Computed values

compound	method	remark	thermodynamic energy threshold E_thr at 0 K [eV]
gas-phase dissociative ionization e⁻ + GeMe3(SiCl3) → GeMe2(SiCl3)⁺ + CH3 + 2 e⁻	PBE0-D3(BJ)//ωB97X-D3(BJ)	not checked against measurements	10.12